Computed values

formula & space group & system & functional & result \\
\hline
bismuth tetroxide & C2/c & -2.4% uniaxial strain along [100] & hybrid DFT (HSE06) & lowest optical phonon at the zone centre (negative if imaginary) 61.91 cm⁻¹ \\
LaCo2Sn2B & P4/mmm & - & DFT (r2SCAN) & lowest optical phonon at the zone centre (negative if imaginary) 85.96 cm⁻¹ \\
GaAlSb2 & P21/m & - & DFT-PBEsol & lowest optical phonon at the zone centre (negative if imaginary) 32.67 cm⁻¹; mean lattice thermal conductivity at 300 K 15.74 W/(m K); mean lattice thermal conductivity at 300 K with a single isotope of each element 15.99 W/(m K) \\
TaPt2 & Immm & - & DFT (r2SCAN) & lowest optical phonon at the zone centre (negative if imaginary) 107.3 cm⁻¹ \\
wurtz-stannite MgCu2SiSe4 & - & +2.4% uniaxial strain along [010], other dimensions held & DFT-PBEsol & lowest optical phonon at the zone centre (negative if imaginary) 42.52 cm⁻¹ \\
ScZrSi2P2 & P4mm & on the lattice of ScZrSi2As2 & PET-MAD-S 1.6 (machine-learned potential) & lowest optical phonon at the zone centre (negative if imaginary) 103.8 cm⁻¹ \\
Ge4SSeTe2 & R3m & -0.5% biaxial strain in the (0001) plane & DFT-PBEsol & lowest optical phonon at the zone centre (negative if imaginary) 50.95 cm⁻¹ \\
BaAgSi6 & P4/mmm & - & PET-OMat-S (machine-learned potential) & lowest optical phonon at the zone centre (negative if imaginary) 67.04 cm⁻¹ \\